cubic HfBiBaRbO6 (F-43m) was studied in HSE06, where its computed least direct gap equals 2.87 eV.